{"compound": "In₂GaN₂Sb", "space_group": "P3m1, No. 156", "method": "GGA-PBE", "ΔE_f [eV/atom]": 0.09}